[PBE+SOC] 2H-Ag, (0001) slab, 12.1 Å thick film: electronic density of states near the Fermi level (within about 0.2 eV) = 0.292 states/eV per atom
[DFT-PBE] monoclinic NbScS4 [P2/m]: electronic density of states near the Fermi level (within about 0.2 eV) = 0.133 states/eV per atom
[optB88-vdW] rhombohedral ScSbSTe2 [R3m], 2D form, 3L: electronic density of states near the Fermi level (within about 0.2 eV) = 0.184 states/eV per atom
[PW91] CoNiSi2, (010) film, about 12 Å thick (on the ordered crystal's own axes), with Pt for the outermost Co: electronic density of states near the Fermi level (within about 0.2 eV) = 0.436 states/eV per atom
[DFT-PBEsol] tetragonal GaLi2PTe [P4/mmm]: electronic density of states near the Fermi level (within about 0.2 eV) = 0.255 states/eV per atom
[DFT-r2SCAN] NiSb2 [Pnnm], (010) surface, 15.9 Å film: electronic density of states near the Fermi level (within about 0.2 eV) = 0.460 states/eV per atom
[DFT-PBEsol] monoclinic Ti2Hf [C2/m]: electronic density of states near the Fermi level (within about 0.2 eV) = 1.606 states/eV per atom
[DFT-PBE] orthorhombic CoRu3 [Imm2], (100) slab, 5.3 Å thick film: electronic density of states near the Fermi level (within about 0.2 eV) = 1.528 states/eV per atom, spin polarization near the Fermi level = -9.01 %, largest local spin magnetic moment μ_spin = 1.633 μB
[WC] Au: electronic density of states near the Fermi level (within about 0.2 eV) = 0.283 states/eV per atom, average electron speed at the Fermi level = 13.40 10⁵ m/s
[WC] zinc-blende TaC, (110) slab, 5.1 Å thick film (remark: doubtful): electronic density of states near the Fermi level (within about 0.2 eV) = 0.274 states/eV per atom
[DFT (LDA)] B2 AgSc: electronic density of states near the Fermi level (within about 0.2 eV) = 0.877 states/eV per atom, average electron speed at the Fermi level = 4.192 10⁵ m/s
[r²SCAN+rVV10] AuSb2 [Pa-3], (001) surface, 6.7 Å film: electronic density of states near the Fermi level (within about 0.2 eV) = 0.583 states/eV per atom
[DFT-PBEsol] L12 AuAg3 [Pm-3m]: electronic density of states near the Fermi level (within about 0.2 eV) = 0.307 states/eV per atom
[DFT-PBE] HfIr3, (111) film, about 9 Å thick: electronic density of states near the Fermi level (within about 0.2 eV) = 1.062 states/eV per atom
[DFT-PBEsol] Hf2TiMoC4 [C2/m]: electronic density of states near the Fermi level (within about 0.2 eV) = 0.340 states/eV per atom
[DFT-PBEsol] L10 FeNi [P4/mmm], (110) slab, 10.5 Å thick film: electronic density of states near the Fermi level (within about 0.2 eV) = 0.886 states/eV per atom, spin polarization near the Fermi level = -57.72 %, largest local spin magnetic moment μ_spin = 2.911 μB